Computed values

Task: estimate the r²SCAN+rVV10 result for the reaction SiH3CH3(g) → SiH2CH3* + H* (dissociative adsorption) at the two atoms of one dimer (bare Si and bare Si) on clean, fully strained Si0.5Ge0.5(001)-2×1, lattice-matched in plane to Si (strain −2.0%) (surface cell area 2.36 nm²) (remark: one random arrangement of the alloy).
Answer: R(Si-Si) in the transition-state geometry, new bond 2.78 Å, TS distance between the H and Si atoms that become bonded 1.59 Å, TS bond length of the Si–H bond that is cleaved 1.75 Å and lower bound on the imaginary frequency of the transition state 150 cm^-1

Q: What does detailed balance with unit sticking on rev-vdW-DF2 give for SiBr4 adsorbed on the Si-terminated Mo3Si(110) surface (remark: this method missed its lab check on binding energies)?
A: The log10 of the desorption rate constant in s⁻¹ at 200 °C is 10.2, the log10 of the desorption rate constant in s⁻¹ at 300 °C is 11.2 and the log10 of the desorption rate constant in s⁻¹ at 400 °C is 11.9.

Task: estimate the r²SCAN+rVV10//rev-vdW-DF2 result for the loss of one H atom from adsorbed N2H4 to the Rh(111) surface, leaving NH2NH* and H*, at a NH precoverage of 7.9 per nm² (1.01 nm² surface supercell) (remark: not checked against measurements; the layer rearranges into a higher form than its reference, and a lower one may exist; the slab's lower magnetic state isn't used).
Answer: ΔE of reaction with adsorbates at infinite separation 0.62 eV

Q: What does HSE06 on r²SCAN+rVV10 geometries give for centrosymmetric orthorhombic (Pbcn) HfO2 with Co dopants on 3.12% of the metal sites and dopant-compensating vacancies on 1.56% of the O sites (zero pressure, one Hf31CoO63 SQS) (remark: not checked against measurements)?
A: The ΔE_HOMO relative to the polar Pca2_1 phase, aligned at the anions is 0.26 eV and the conduction band edge relative to that of the polar Pca21 phase, with levels aligned at the anions is -0.04 eV.

Task: estimate the HSE06 ΔSCF on r²SCAN+rVV10 geometries result for a surface O atom (bonded to 2 Hf, and to Si of the adsorbate; 0.6 Å below the adsorbate-free surface's top heavy atom) beside intact adsorbed (3-aminopropyl)triethoxysilane on hydroxylated monoclinic HfO2(-111), with 2.3 terminal OH and 2.3 bridging OH per nm² (coverage 0.76 per nm²) (remark: its lab check passed, but had no case like this; partly dissociated, with a bond stretched by over 18%; a bond of the surface opens).
Answer: O 1s BE (vs. E_vac of the adsorbate-free surface, one-point calibration to experiment) 535.55 eV and O 1s binding energy shift relative to the substrate peak 0.35 eV

Task: estimate the harmonic transition-state theory on optB88-vdW//rev-vdW-DF2 result for the dissociation of adsorbed SiH2Cl2 into adsorbed SiH2Cl and Cl on the Co/Si-terminated CoSi(100) surface (remark: the same calculation in rev-vdW-DF2 missed its lab check on barriers; it probably has a faster way to split).
Answer: 200 °C forward rate constant, log10(k/s⁻¹) 8.7, 300 °C forward rate constant, log10(k/s⁻¹) 9.4, 400 °C forward rate constant, log10(k/s⁻¹) 10.0, log10 of the backward rate constant in site⁻¹ s⁻¹ at 300 °C and unit coverages 8.8 and reactive sticking coefficient at 300 °C (log10) 0.0

Task: estimate the HSE06-D3(BJ)//r²SCAN+rVV10 with a ωB97M-V cluster correction result for the reaction O-H* + SiH3(NiPr2) → O-SiH2(NiPr2)* + H2 (first ligand exchange) on α-cristobalite SiO2(101) surface with 4.9 single silanol groups/nm² (1.63 nm² surface cell) (remark: not checked against measurements).
Answer: ΔE_ads of the pre-reaction complex (negative when bound) -0.88 eV, final-state energy with the by-product desorbed, referenced to the isolated reactants -1.53 eV, energy of the adsorbed products relative to the separated reactants, prior to desorption -1.61 eV and desorption energy of the gaseous byproduct 0.08 eV

Task: estimate the r²SCAN with HSE06 band edges result for a Si atom occupying a Nb lattice site in B-Nb2O5 [C2/c] (remark: the host's gap is unsure; the carriers probably lie mostly on the host's atoms; this method missed its lab check).
Answer: (3+/-) charge transition level above the VBM 1.53 eV and (3+/-) charge transition level below the CBM 2.53 eV

Q: What does r²SCAN-D4//ωB97X-D3(BJ) give for gaseous ZnEt(OtBu) (name: (tert-butoxo)(ethyl)zinc) (remark: not checked against measurements; the ion is at best metastable)?
A: The electron affinity E(optimized neutral) − E(optimized anion) is -0.01 eV and the vertical detachment energy (VDE) of the anion is 0.89 eV.

Task: estimate the r²SCAN with a full core hole result for an O atom (neighbours Ga at 1.85 Å (which has 4 O), Ga at 1.89 Å (4 O), Ga at 1.96 Å (5 O)) in amorphous In-Ga-Zn oxide (In:Ga:Zn = 1:3:2) (defect-free, quenched sample 4, 1 eV broadening, energy scale calibrated to ZnO's measured peak) (remark: not checked against measurements; a learned potential made the glass).
Answer: σ_peak (O K-edge absorption, 1st of 2 peaks) 1.16 Mb and oxygen K-edge photoabsorption cross section at peak 2 of 2 1.20 Mb

Q: What does optB88-vdW//r²SCAN+rVV10 give for tetrakis(dimethylamido)titanium adsorbed on a full inhibitor layer of butanethiol (bound by BuSH → C4H9S* + ½ H2; 5.7 per nm²) on bare Ru(0001) (1.57 nm² cell) (remark: not checked against measurements)?
A: The adsorption energy of the intact molecule, negative when bound is -0.81 eV.

Q: What does r²SCAN give for oxygen vacancy in amorphous In–Ga–Zn–O (In:Ga:Zn = 2:1:2) (average for O sites with 2 In, 1 Ga and 1 Zn nearest neighbors) (remark: a learned potential made the glass; not checked against measurements)?
A: The energy offset from the mean O site, q = +2 is -0.10 eV.

Q: What does PBEsol on r²SCAN+rVV10 geometries give for rutile TiO2 with 1 Lu for Ti and 1 interstitial H in 8 formula units (lowest arrangement found, stress-free, space group P1, the ideal rutile cell's axes a ≤ b) (remark: not checked against measurements)?
A: The mean O Born charge Z* parallel to a is -2.80 e, the average Z*bb(O) is -2.85 e, the avg. O Born effective charge (BEC, cc component) is -3.30 e, the mean H Born charge Z* parallel to a is 0.84 e, the average Z*bb(H) is 0.47 e and the avg. H Born effective charge (BEC, cc component) is 0.37 e.

Task: estimate the r²SCAN ΔSCF result for a Pb atom occupying a Zr lattice site in m-ZrO2 (charge 0, atom: Zr with 7 O at 2.05 to 2.28 Å, 3.5 Å from the defect) (remark: such values missed their lab check, which had only other elements).
Answer: ΔBE(Zr 3d) vs. defect-free bulk -0.08 eV, initial-state Zr 3d binding-energy shift with respect to the pristine crystal -0.08 eV and final-state term of the Zr 3d CLS (referenced to the defect-free bulk) 0.00 eV

Q: What does r²SCAN give for interstitial O paired with interstitial H in 4H-SiC [P63mc] (global-minimum configuration found for each charge state) (remark: not checked against measurements)?
A: The min eig(Pij), elastic dipole tensor, q = +1, EF − E_VBM = 0 (positive for expansion) is 5.7 eV, the intermediate principal component of the defect elastic dipole in charge state +1, Fermi energy at the valence-band maximum, positive for a defect that expands the host is 11.9 eV and the largest eigenvalue of the defect force-dipole tensor at charge +1, with the Fermi level at the valence band edge (positive when the defect expands the lattice) is 31.8 eV.

Task: estimate the LDA result for Al0.75Sc0.25N (wurtzite), O content 6.25% of anion sites, compensating cation vacancies 2.08% of cation sites ((0001) film, εxx = εyy = +3%, single SQS cell (Al35Sc12N45O3), single ferroelectric domain) (remark: not checked against measurements).
Answer: piezoelectric coefficient e33 3.31 C/m2, piezoelectric coefficient e31 -0.62 C/m2, piezoelectric coefficient e15 -0.11 C/m2 and e31,f piezoelectric coefficient of a substrate-clamped film -3.38 C/m2

Q: What does ωB97M-V//ωB97X-D3(BJ) give for gas-phase decomposition of the Se(NH2)2⁻ anion to NH2⁻ and neutral Se(NH2) (remark: not checked against measurements; the ion is at best metastable; a dipole-bound anion wouldn't show in this basis)?
A: The D(0 K) is 1.33 eV.

Q: What does HSE06-D3(BJ) on r²SCAN+rVV10 geometries give for bilayer HfS2 (antiparallel, midway between AbC AcB and AbC BaC) (anion sites in capitals, lowest plane first, at a biaxial strain of +4%) (remark: not checked against measurements; sensitive to the layer spacing, which this method didn't relax)?
A: The stacking energy with respect to AbC AcB is 19.68 meV per unit cell.

Task: estimate the LAK on r²SCAN geometries result for an O atom (bonded to 1 Ga and 2 Zn; 2.55 Å from the defect) at an O vacancy holding one H (charge -1; as H on metal; the missing O was bonded to 2 Ga and 1 Zn; nearest metals Ga at 1.8 Å, Zn at 2.0 Å, Ga at 2.4 Å, Zn at 2.5 Å and Zn at 3.1 Å) in amorphous multicomponent oxide with In, Ga and Zn cations in a mole ratio of 1:3:6 (remark: such values missed their lab check; a learned potential made the glass; it may ionize in a larger cell; metals trap two of the electrons, and in HSE06 such forms are almost never as stable as charge +1).
Answer: ¹⁷O QCC (C_Q) 4.67 MHz

Q: What does PBEsol on r²SCAN geometries give for the Si PKA in Si [Fd-3m] (PKA coordinated by 4 Si, 144-atom supercell, 0 K, recoil direction [1 0.28 0.54], 26° from the direction to a bonded neighbor, impact parameter 1.0 Å with the Si atom 2.1 Å ahead, single trajectory, PKA energy 20.6 eV) (remark: not checked against measurements)?
A: The maximum potential energy along the trajectory relative to the perfect crystal is 14.99 eV.

Task: estimate the optB88-vdW//rev-vdW-DF2 result for the dissociation of adsorbed Al(CH3)2F into adsorbed Al(CH3)2 and F on the Al/Rh-terminated RhAl(110) surface (remark: this method puts whole depositions too far uphill).
Answer: ΔE of reaction with adsorbates at infinite separation 0.85 eV

Q: What does r²SCAN + spin-orbit coupling + Boltzmann transport with a constant mean free path give for YCuP2 [P4/nmm] (r2SCAN structure) (remark: not checked against measurements)?
A: The Δρ⊥/ρ0 (orbital, averaged over three axes, Bλ = 100 T·nm) is 1.1 %, the Δρ⊥/ρ0 (orbital, averaged over three axes, Bλ = 1000 T·nm) is 40 %, the ordinary (orbital) longitudinal magnetoresistance averaged over three axes at a field–mean-free-path product of 100 T nm is 0.12 % and the ordinary (orbital) longitudinal magnetoresistance averaged over three axes at a field–mean-free-path product of 1000 T nm is 1.6 %.

Q: What does ωB97M(2)//PBE0-D3(BJ) give for the gas-phase reaction GeH3(OiPr) → GeH2(OiPr) + H?
A: The reaction enthalpy for bond cleavage at 298 K is 346.5 kJ/mol.

Task: estimate the LAK ΔSCF on r²SCAN geometries result for an O atom (of a hydroxyl; neighbours Ga at 1.88 Å (which has 4 O), Ga at 2.00 Å (5 O); H at 0.975 Å; 0.97 Å from the defect) at interstitial H (charge -1; as a hydroxyl; nearest metals Ga at 2.4 Å, Ga at 2.6 Å, Ga at 2.6 Å, Ga at 2.8 Å and Zn at 2.8 Å) in amorphous Ga-Zn mixed oxide with a molar Ga-to-Zn ratio of 5:1 (remark: a learned potential made the glass; it may ionize in a larger cell; metals trap two of the electrons, and in HSE06 such forms are almost never as stable as charge +1; includes a lasting rearrangement of the glass; without the cell's charged background, about 0.2 eV higher per unit of positive charge).
Answer: O 1s core-level binding energy shift relative to the O average in the defect-free film 1.69 eV

Q: What does HSE06 give for an O vacancy (charge +1; the missing O was bonded to 1 In, 1 Ga and 1 Zn; nearest metals Ga at 1.7 Å, In at 2.0 Å, Zn at 2.5 Å, Ga at 3.2 Å and Ga at 3.5 Å) in amorphous multicomponent oxide with In, Ga and Zn cations in a mole ratio of 1:4:1 (remark: not checked against measurements; a learned potential made the glass)?
A: The energy with respect to the mean of the two adjacent charge states (positive means this state is never stable) is 0.80 eV.

Task: estimate the r²SCAN-D4//ωB97X-D3(BJ) result for the gas-phase ion-pair formation e⁻ + IrCp(CO)(PH3) → IrCp(PH3)⁻ + CO⁺ + e⁻ (remark: not checked against measurements).
Answer: thermochemical threshold at 0 K 16.15 eV

Task: estimate the transition-state theory with Eckart tunneling on ωB97M-V//ωB97X-D3(BJ) (ωB97X-V for some structures) result for the gas-phase oxidative addition Ru(cymene) + H2O → RuH(cymene)(OH) (cymene: p-cymene) (remark: this method missed its lab check on rates; needs a change of spin, so may be far slower; may be far slower at low pressure).
Answer: log₁₀ k∞ at 100 °C (triplet PES, k∞ in cm³ molec⁻¹ s⁻¹) -18.9, log₁₀ k∞ at 200 °C (triplet PES, k∞ in cm³ molec⁻¹ s⁻¹) -17.8, log₁₀ k∞ at 300 °C (triplet PES, k∞ in cm³ molec⁻¹ s⁻¹) -17.0 and log₁₀ k∞ at 400 °C (triplet PES, k∞ in cm³ molec⁻¹ s⁻¹) -16.5

Task: estimate the r²SCAN result for ZnO (P63mc) with Sn on 1.39% of the Zn sites (5.9×10²⁰ cm⁻³) (periodic array of neutral dopants, at the undoped r2SCAN lattice, no spin-orbit coupling) (remark: not checked against measurements; its carriers just fill a band of the ordered array, and might be free in a random alloy).
Answer: calculated shift in bandgap energy from the undoped to the doped crystal (host-like band edges) -0.233 eV

Task: estimate the HSE06 result for charge-compensated Lu-doped tetragonal HfO2 (P42/nmc) with Lu on 18.8% of cation sites and vacancies on 4.69% of O sites (zero pressure, one Hf26Lu6O61 SQS) (remark: not checked against measurements; the tetragonal cell is distorted, and is tetragonal only on average; nearer to cubic than to tetragonal).
Answer: mean high-frequency relative permittivity 4.30

Task: estimate the ωB97M-V//ωB97X-D3(BJ) result for the gas-phase dissociative electron attachment e⁻ + BCl2(dmae) → BCl2⁻ + dmae (dmae: 2-dimethylaminoethoxo) (remark: not checked against measurements).
Answer: thermochemical threshold at 0 K 5.01 eV

Task: estimate the LDA result for the Sr4Ti3O10 member of the Ruddlesden-Popper homologous series ((001) film at -3% biaxial strain, space group Cmce) (remark: not checked against measurements; the Ruddlesden-Popper cell can't hold tilts that may lower it).
Answer: elastic strain energy relative to the stress-free state 371.1 meV per formula unit and mean biaxial stress (negative if compressive) -9.4 GPa

Q: What does r²SCAN give for a Zn atom (bonded to 3 O; 3.54 Å from the defect) at an O vacancy (charge 0; the missing O was bonded to 2 Ga and 1 Zn; nearest metals Ga at 1.3 Å, Zn at 1.9 Å, Ga at 2.5 Å, Ga at 3.1 Å and Zn at 3.4 Å) in amorphous InGaZnO4 (a-InGaZnO4) (remark: not checked against measurements; a learned potential made the glass; with the core hole its sign may differ)?
A: The Zn 1s binding energy shift without final-state effects, relative to the Zn average in the defect-free film is 0.72 eV and the initial-state chemical shift of the Zn 1s XPS binding energy from the same atom's defect-free value is -0.08 eV.